Calculated properties

When monoclinic Bi2S3 (space group P2_1/m) is calculated with PBEsol, the Debye temperature from elastic constants is 151.3 K.

We ran r2SCAN on MoIrCo (space group P21/m) and found that its Debye temperature from elastic constants is 447.9 K.

We ran PBEsol on tetragonal MoRu2Ni (space group P4/mmm) and found that its Debye temperature from elastic constants is 524.9 K.

When triclinic Ta2Mo8AlNi (space group P-1) is calculated with PBEsol, the Debye temperature from elastic constants is 391.9 K.

When rhombohedral LiNbCl6 (space group R-3) is calculated with vdW-DF-cx, the Debye temperature from elastic constants is 262.0 K.

When BiTaO4 (space group P2/c) (on the lattice of InTaO4) is calculated with r2SCAN, the Debye temperature from elastic constants is 259.6 K and the hole effective mass (harmonic mean over directions) is 1.038 mₑ.

When GeS2 (space group P3121) is calculated with r2SCAN, the Debye temperature from elastic constants is 261.3 K. In the lab, GeS2 (amorphous) shows a Debye temperature of 170 K (low-temperature limit).

When MgCd3SeTe3 (space group P3m1) is calculated with r2SCAN, the Debye temperature from elastic constants is 170.1 K.